At the hybrid DFT (HSE06) level, In at a substitutional site adjacent to Cr at an interstitial site in silicon (Si) (charge 0, spin 5/2, about C3v symmetry, nucleus: In with 4 Si at 2.45 to 2.60 Å and 1 Cr at 2.64 Å, part of the defect, 2.64 Å from the atom with the most spin) (remark: rough, as it's sensitive to the k-mesh; the isotropic part lacks core polarization) shows a ¹¹⁵In isotropic hyperfine constant of -21.4 MHz and a b(¹¹⁵In) (A∥ = a + 2b) of -2.44 MHz.
At the PBEsol on HSE06 geometries level, Ir incorporated on the In sublattice in bixbyite indium(III) oxide (charge +1, spin 1/2, on the In site with 6 O at a mean 2.18 Å, about Ci symmetry, nucleus: In with 6 O at 2.11 to 2.22 Å, 3.83 Å from the atom with the most spin, mean of 4 alike) (remark: the isotropic part lacks core polarization) shows a ¹¹⁵In isotropic hyperfine constant of 12.4 MHz and a b(¹¹⁵In) (A∥ = a + 2b) of 1.33 MHz.
According to r²SCAN on HSE06 geometries, In incorporated on the Ga sublattice adjacent to Mn incorporated on the Ga sublattice in gallium(III) nitride (GaN) (charge 0, spin 2, about Cs symmetry, nucleus: In with 4 N at 2.10 to 2.14 Å, part of the defect, 3.18 Å from the atom with the most spin) (remark: the isotropic part lacks core polarization) has a ¹¹⁵In isotropic hyperfine constant of 23.5 MHz and a b(¹¹⁵In) (A∥ = a + 2b) of 0.62 MHz.